compound, space group, case, functional, remark, result
ordered Hg0.2Cd0.8Se, R3m, electron transport, r²SCAN + SOC, "The undoped crystal's own electrons and holes change the coefficient by 10 μV/K or more up to 10¹⁸ per cm³ at 900 K, and the second set's often at heavier doping and lower temperature too. Those values hang on the gap, and on giving electrons and holes the same relaxation time. r2SCAN usually makes a gap too narrow. HSE06 gives these bands a gap of 0.86 eV", Seebeck coefficient at 900 K (doping 1e+18 per cm³) -231 μV/K; Seebeck coefficient at 900 K (doping 1e+19 per cm³) -142 μV/K
Cu2SO4, Fddd, electrons, r²SCAN + SOC, -, Seebeck coefficient at 900 K (doping 1e+18 per cm³) -626 μV/K; Seebeck coefficient at 900 K (doping 1e+19 per cm³) -429 μV/K; Seebeck coefficient at 900 K (doping 1e+20 per cm³) -236 μV/K; Seebeck coefficient at 900 K (doping 1e+21 per cm³) -80 μV/K
SrCuSbTe3, P21/m, p-type transport, r²SCAN + SOC, "The undoped crystal's own electrons and holes change the coefficient by 10 μV/K or more up to 10¹⁹ per cm³ at 600 K and up to 10²⁰ at 900 K, and the second set's often at heavier doping and lower temperature too. Those values, of which some even have their sign reversed, hang on the gap, and on giving electrons and holes the same relaxation time. r2SCAN usually makes a gap too narrow. HSE06 gives these bands a gap of 0.89 eV", Seebeck coefficient at 900 K (doping 1e+18 per cm³) -77 μV/K; Seebeck coefficient at 900 K (doping 1e+19 per cm³) 71 μV/K; Seebeck coefficient at 900 K (doping 1e+20 per cm³) 240 μV/K; Seebeck coefficient at 900 K (doping 1e+21 per cm³) 45 μV/K
SrZnOTe, P63mc, p-type transport, HSE06 + SOC, -, Seebeck coefficient at 900 K (doping 1e+18 per cm³) 573 μV/K; Seebeck coefficient at 900 K (doping 1e+19 per cm³) 376 μV/K; Seebeck coefficient at 900 K (doping 1e+20 per cm³) 186 μV/K; Seebeck coefficient at 900 K (doping 1e+21 per cm³) 62 μV/K
AuAsSe, Pca21, electrons, r²SCAN + SOC, "The undoped crystal's own electrons and holes change the coefficient by 10 μV/K or more up to 10¹⁸ per cm³ at 600 K and up to 10¹⁹ at 900 K, and the second set's often at heavier doping and lower temperature too. Those values hang on the gap, and on giving electrons and holes the same relaxation time. r2SCAN usually makes a gap too narrow. HSE06 gives these bands a gap of 0.71 eV", Seebeck coefficient at 900 K (doping 1e+18 per cm³) -54 μV/K; Seebeck coefficient at 900 K (doping 1e+19 per cm³) -199 μV/K; Seebeck coefficient at 900 K (doping 1e+20 per cm³) -198 μV/K; Seebeck coefficient at 900 K (doping 1e+21 per cm³) -91 μV/K
bismuth(III) oxide, P21/c, electron transport, HSE06 + SOC, -, Seebeck coefficient at 900 K (doping 1e+18 per cm³) -735 μV/K; Seebeck coefficient at 900 K (doping 1e+19 per cm³) -536 μV/K; Seebeck coefficient at 900 K (doping 1e+20 per cm³) -338 μV/K; Seebeck coefficient at 900 K (doping 1e+21 per cm³) -142 μV/K
ZnPdPt2O6, Cmmm, p-type transport, HSE06 + SOC, -, Seebeck coefficient at 900 K (doping 1e+18 per cm³) 746 μV/K; Seebeck coefficient at 900 K (doping 1e+19 per cm³) 547 μV/K; Seebeck coefficient at 900 K (doping 1e+20 per cm³) 349 μV/K; Seebeck coefficient at 900 K (doping 1e+21 per cm³) 147 μV/K
CuMg2GaS4, I-42m, electron transport, HSE06 + SOC, -, Seebeck coefficient at 900 K (doping 1e+18 per cm³) -461 μV/K; Seebeck coefficient at 900 K (doping 1e+19 per cm³) -268 μV/K; Seebeck coefficient at 900 K (doping 1e+20 per cm³) -113 μV/K
LaTa3O9, P21/m, p-type transport, r²SCAN + SOC, "The holes are so heavy that they may hop rather than move in bands, which the calculation assumes", Seebeck coefficient at 900 K (doping 1e+18 per cm³) 868 μV/K; Seebeck coefficient at 900 K (doping 1e+19 per cm³) 669 μV/K; Seebeck coefficient at 900 K (doping 1e+20 per cm³) 471 μV/K; Seebeck coefficient at 900 K (doping 1e+21 per cm³) 274 μV/K
CsCl-type ruthenium monosilicide, Pm-3m, p-type transport, HSE06 + SOC, -, Seebeck coefficient at 900 K (doping 1e+18 per cm³) -14 μV/K; Seebeck coefficient at 900 K (doping 1e+19 per cm³) -14 μV/K; Seebeck coefficient at 900 K (doping 1e+20 per cm³) -14 μV/K; Seebeck coefficient at 900 K (doping 1e+21 per cm³) -10 μV/K
orthorhombic lead(II) bromide, -, electron transport, r²SCAN + SOC, -, Seebeck coefficient at 900 K (doping 1e+18 per cm³) -790 μV/K; Seebeck coefficient at 900 K (doping 1e+19 per cm³) -591 μV/K; Seebeck coefficient at 900 K (doping 1e+20 per cm³) -393 μV/K; Seebeck coefficient at 900 K (doping 1e+21 per cm³) -194 μV/K
orthorhombic ruthenium sesquisilicide, -, electron transport, r²SCAN + SOC, "The undoped crystal's own electrons and holes change the coefficient by 10 μV/K or more up to 10¹⁸ per cm³ at 600 K and up to 10¹⁹ at 900 K, and the second set's often at heavier doping and lower temperature too. Those values, of which some even have their sign reversed, hang on the gap, and on giving electrons and holes the same relaxation time. HSE06 gives these bands a gap of 1.08 eV", Seebeck coefficient at 900 K (doping 1e+18 per cm³) 65 μV/K; Seebeck coefficient at 900 K (doping 1e+19 per cm³) -423 μV/K; Seebeck coefficient at 900 K (doping 1e+20 per cm³) -300 μV/K; Seebeck coefficient at 900 K (doping 1e+21 per cm³) -117 μV/K
Ga7BN8, Cm, electron transport, r²SCAN + SOC, -, Seebeck coefficient at 900 K (doping 1e+18 per cm³) -451 μV/K; Seebeck coefficient at 900 K (doping 1e+19 per cm³) -258 μV/K; Seebeck coefficient at 900 K (doping 1e+20 per cm³) -99 μV/K
ordered Hf0.25Zr0.75O2, I-42m, electron transport, HSE06 + SOC, -, Seebeck coefficient at 900 K (doping 1e+18 per cm³) -676 μV/K; Seebeck coefficient at 900 K (doping 1e+19 per cm³) -478 μV/K; Seebeck coefficient at 900 K (doping 1e+20 per cm³) -290 μV/K; Seebeck coefficient at 900 K (doping 1e+21 per cm³) -156 μV/K
antifluorite sodium telluride, -, electron transport, r²SCAN + SOC, -, Seebeck coefficient at 900 K (doping 1e+18 per cm³) -457 μV/K; Seebeck coefficient at 900 K (doping 1e+19 per cm³) -264 μV/K; Seebeck coefficient at 900 K (doping 1e+20 per cm³) -104 μV/K
wurtzite BeS, P63mc, electrons, r²SCAN + SOC, -, Seebeck coefficient at 900 K (doping 1e+18 per cm³) -610 μV/K; Seebeck coefficient at 900 K (doping 1e+19 per cm³) -413 μV/K; Seebeck coefficient at 900 K (doping 1e+20 per cm³) -231 μV/K; Seebeck coefficient at 900 K (doping 1e+21 per cm³) -143 μV/K
Bi2Cu2O2TeS, P4mm, electron transport, r²SCAN + SOC, "The undoped crystal's own electrons and holes change the coefficient by 10 μV/K or more up to 10¹⁹ per cm³ at 300 K, up to 10²⁰ at 600 K and up to 10²⁰ at 900 K, and the second set's often at heavier doping and lower temperature too. Those values, of which some even have their sign reversed, hang on the gap, and on giving electrons and holes the same relaxation time. r2SCAN usually makes a gap too narrow. HSE06 gives these bands a gap of 0.27 eV", Seebeck coefficient at 900 K (doping 1e+18 per cm³) 4 μV/K; Seebeck coefficient at 900 K (doping 1e+19 per cm³) -2 μV/K; Seebeck coefficient at 900 K (doping 1e+20 per cm³) -54 μV/K; Seebeck coefficient at 900 K (doping 1e+21 per cm³) -96 μV/K
CsK2Sc(PO4)2, P-3m1, electrons, r²SCAN + SOC, -, Seebeck coefficient at 900 K (doping 1e+18 per cm³) -756 μV/K; Seebeck coefficient at 900 K (doping 1e+19 per cm³) -558 μV/K; Seebeck coefficient at 900 K (doping 1e+20 per cm³) -363 μV/K; Seebeck coefficient at 900 K (doping 1e+21 per cm³) -191 μV/K
MgCd3Se4, P-43m, electrons, r²SCAN + SOC, -, Seebeck coefficient at 900 K (doping 1e+18 per cm³) -391 μV/K; Seebeck coefficient at 900 K (doping 1e+19 per cm³) -204 μV/K; Seebeck coefficient at 900 K (doping 1e+20 per cm³) -72 μV/K
Ba2SrCaSe4, P2/m, holes, HSE06 + SOC, -, Seebeck coefficient at 900 K (doping 1e+18 per cm³) 665 μV/K; Seebeck coefficient at 900 K (doping 1e+19 per cm³) 467 μV/K; Seebeck coefficient at 900 K (doping 1e+20 per cm³) 275 μV/K; Seebeck coefficient at 900 K (doping 1e+21 per cm³) 118 μV/K
Na2PtH4, I4/mmm, p-type transport, r²SCAN + SOC, -, Seebeck coefficient at 900 K (doping 1e+18 per cm³) 824 μV/K; Seebeck coefficient at 900 K (doping 1e+19 per cm³) 626 μV/K; Seebeck coefficient at 900 K (doping 1e+20 per cm³) 428 μV/K; Seebeck coefficient at 900 K (doping 1e+21 per cm³) 229 μV/K
Ba2BN2F, Pnma, p-type transport, r²SCAN + SOC, -, Seebeck coefficient at 900 K (doping 1e+18 per cm³) 782 μV/K; Seebeck coefficient at 900 K (doping 1e+19 per cm³) 584 μV/K; Seebeck coefficient at 900 K (doping 1e+20 per cm³) 386 μV/K; Seebeck coefficient at 900 K (doping 1e+21 per cm³) 197 μV/K
Ba8HfTi7O24, I4mm, electron transport, HSE06 + SOC, -, Seebeck coefficient at 900 K (doping 1e+18 per cm³) -623 μV/K; Seebeck coefficient at 900 K (doping 1e+19 per cm³) -424 μV/K; Seebeck coefficient at 900 K (doping 1e+20 per cm³) -228 μV/K; Seebeck coefficient at 900 K (doping 1e+21 per cm³) -77 μV/K
ZnAu2O4, I41/a, p-type transport, r²SCAN + SOC, -, Seebeck coefficient at 900 K (doping 1e+18 per cm³) 788 μV/K; Seebeck coefficient at 900 K (doping 1e+19 per cm³) 591 μV/K; Seebeck coefficient at 900 K (doping 1e+20 per cm³) 392 μV/K; Seebeck coefficient at 900 K (doping 1e+21 per cm³) 192 μV/K
Sr2CdTeO6, P21/c, holes, r²SCAN + SOC, -, Seebeck coefficient at 900 K (doping 1e+18 per cm³) 851 μV/K; Seebeck coefficient at 900 K (doping 1e+19 per cm³) 653 μV/K; Seebeck coefficient at 900 K (doping 1e+20 per cm³) 455 μV/K; Seebeck coefficient at 900 K (doping 1e+21 per cm³) 258 μV/K
BaLaAgTe2Se, Cmcm, p-type transport, HSE06 + SOC, -, Seebeck coefficient at 900 K (doping 1e+18 per cm³) 632 μV/K; Seebeck coefficient at 900 K (doping 1e+19 per cm³) 434 μV/K; Seebeck coefficient at 900 K (doping 1e+20 per cm³) 243 μV/K; Seebeck coefficient at 900 K (doping 1e+21 per cm³) 88 μV/K
Ag2Ta4O11, R-3c, p-type transport, r²SCAN + SOC, "The holes are so heavy that they may hop rather than move in bands, which the calculation assumes", Seebeck coefficient at 900 K (doping 1e+18 per cm³) 848 μV/K; Seebeck coefficient at 900 K (doping 1e+19 per cm³) 649 μV/K; Seebeck coefficient at 900 K (doping 1e+20 per cm³) 451 μV/K; Seebeck coefficient at 900 K (doping 1e+21 per cm³) 254 μV/K
TlAgS, Pnma, p-type transport, HSE06 + SOC, -, Seebeck coefficient at 900 K (doping 1e+18 per cm³) 593 μV/K; Seebeck coefficient at 900 K (doping 1e+19 per cm³) 454 μV/K; Seebeck coefficient at 900 K (doping 1e+20 per cm³) 264 μV/K; Seebeck coefficient at 900 K (doping 1e+21 per cm³) 121 μV/K
Pb3ZrTi2O9, Pmm2, p-type transport, HSE06 + SOC, -, Seebeck coefficient at 900 K (doping 1e+18 per cm³) 631 μV/K; Seebeck coefficient at 900 K (doping 1e+19 per cm³) 433 μV/K; Seebeck coefficient at 900 K (doping 1e+20 per cm³) 241 μV/K; Seebeck coefficient at 900 K (doping 1e+21 per cm³) 86 μV/K
ZnSiAsP, Cc, holes, r²SCAN + SOC, -, Seebeck coefficient at 900 K (doping 1e+18 per cm³) 658 μV/K; Seebeck coefficient at 900 K (doping 1e+19 per cm³) 462 μV/K; Seebeck coefficient at 900 K (doping 1e+20 per cm³) 278 μV/K; Seebeck coefficient at 900 K (doping 1e+21 per cm³) 131 μV/K
Nb3Ru5B2, P4/mbm, p-type transport, r²SCAN + SOC, "The undoped crystal's own electrons and holes change the coefficient by 10 μV/K or more up to 10²¹ per cm³ at 300 K, up to 10²¹ at 600 K and up to 10²¹ at 900 K, and the second set's often at heavier doping and lower temperature too. Those values hang on the overlap, and on giving electrons and holes the same relaxation time. r2SCAN can close a real gap", Seebeck coefficient at 900 K (doping 1e+18 per cm³) 5 μV/K; Seebeck coefficient at 900 K (doping 1e+19 per cm³) 5 μV/K; Seebeck coefficient at 900 K (doping 1e+20 per cm³) 5 μV/K; Seebeck coefficient at 900 K (doping 1e+21 per cm³) 6 μV/K
ScSi4B18C, C2/m, electron transport, r²SCAN + SOC, "The undoped crystal's own electrons and holes change the coefficient by 10 μV/K or more up to 10¹⁸ per cm³ at 900 K, and the second set's often at heavier doping and lower temperature too. Those values hang on the gap, and on giving electrons and holes the same relaxation time. r2SCAN usually makes a gap too narrow", Seebeck coefficient at 900 K (doping 1e+18 per cm³) -562 μV/K; Seebeck coefficient at 900 K (doping 1e+19 per cm³) -488 μV/K; Seebeck coefficient at 900 K (doping 1e+20 per cm³) -300 μV/K; Seebeck coefficient at 900 K (doping 1e+21 per cm³) -141 μV/K